Calculated properties

transition-state theory on rev-vdW-DF2//r²SCAN+rVV10 run on amorphous SiO2 with 4.1 OH per nm², Si3H8 adsorbed, 1.45 nm² cell (remark: not checked against measurements; one patch of a glass that a learned potential made; the slab has a lower form) finished: Arrhenius activation energy of molecular desorption at 250 °C = 0.52 eV, log10(k_des/s⁻¹) for molecular desorption at 150 °C = 10.9, log10(k_des/s⁻¹) for molecular desorption at 250 °C = 12.1, log10(k_des/s⁻¹) for molecular desorption at 350 °C = 12.9